HSE03+SOC gives the (10-10) surface of KRhTe2 (P-3m1) (14.1 Å film) an ionization potential of 3.95 eV.
MACE-MPA-0 (machine-learned potential) gives a (0 0 1) slab of PdNi4Cu4 (#139) (film thickness 7.1 Å) a surface energy of 1.84 J/m².
GAM gives Al substituting for Si (site 2 of 4) in SnSi2 (P2/m) (1 in 16) (remark: doubtful: it includes the strain energy of another functional's geometry) a substitution energy of 0.85 eV.
rev-vdW-DF2 gives Bi3SbS2Se2Te2 (Pm) an energy of mixing from Sb2SSeTe and Bi2SSeTe in the P21/m structure of 6.772 meV/atom.
GGA-PBEsol predicts that Cd7S6Se (#1) has a calculated widest gap near the Fermi level of 0.863 eV and a calculated gap between filled and empty levels of 0.863 eV.
GGA-PBEsol gives neutral carbon at an interstitial site in Sc3Pd12Sb (#123) (32-site supercell, all Δμ = 0 relative to the elemental phases) a formation energy of 1.51 eV.
r2SCAN+SOC predicts that a (0 1 0) slab of MgY3Ir2RhZn2 (#38) (film thickness 6.2 Å) (remark: doubtful: it includes the strain energy of another functional's geometry) has a surface energy of 1.59 J/m².
r2SCAN+rVV10 gives NiNb2S6 (#12) a formation energy of -1.05 eV per atom.
HSE06 hybrid DFT predicts that niobium at the titanium position in Ti2Rh (#139) (doped with 2.78% niobium) has a density of states within about 0.4 eV of the Fermi level of 0.342 states/eV per atom.
TPSS gives Ba2CaAl2P4 (#12) (remark: doubtful: it includes the strain energy of another functional's geometry) a formation energy of -1.08 eV per atom.
GGA-PBEsol gives Sn substituting for As (site 1 of 3) in Ba2AuCu3As4 (C222) (1 in 12) a density of states within about 0.4 eV of the Fermi level of 0.346 states/eV per atom.
GGA-PBEsol predicts that Zn2SnSe3S (#8) has a hole mass (harmonic mean over directions) of 0.248 m_e, a median energy of the optical transitions of 4.495 eV and an energy of mixing from Zn2SnSe4 and Zn2SnS4 in the P-42m structure of 3.178 meV/atom.
GGA-PBEsol predicts that neutral carbon at an interstitial site in IrPd3Ni4Si8 (#8) (32-site supercell, all Δμ = 0 relative to the elemental phases) has a formation energy of 2.57 eV.
r2SCAN+SOC predicts that a (1 1 0) slab of AuSb (#225) (film thickness 10.0 Å) has a surface energy of 0.70 J/m².
optB88-vdW predicts that Pd3NiSiGe3 (Pm) (remark: doubtful: it includes the strain energy of another functional's geometry) has an energy of mixing from Pd3NiGe4 and Pd3NiSi4 in the Pm structure of 3.437 meV/atom.
optB86b-vdW predicts that PdAu2In (I-4m2) has a density of states within about 0.2 eV of the Fermi level of 0.396 states/eV per atom and a mean Fermi velocity of 8.669 10⁵ m/s.